DFT results

With MS2, we obtain for Ga2AsSb (space group P3m1) a volume of 26 Å³ per atom.
Calculations on Mn2HgTe3 (space group Imm2, No. 44) with DFT (PBE) (remark: not the ground state) yield a density of 5.734 g/cm³, a mean distance to the nearest neighbour of 2.763 Å, a lattice constant a of 4.583 Å, a lattice constant b of 13.63 Å, a lattice constant c of 6.425 Å and a mean distance from the Mn site to its 4 nearest neighbours of 2.747 Å.
Calculations on titanium monocarbide (space group Fm-3m, No. 225) (on the lattice of VC) with MACE-MPA-0 (machine-learned potential) yield a bulk modulus of 425 GPa. Experiment gives unstrained TiC (rock-salt, Fm-3m) a bulk modulus of 242 GPa.
Calculations on Sr2LaTaO6 (space group Pmm2, No. 25) (at 2 GPa) with DFT (PBEsol) yield a volume of 17 Å³ per atom.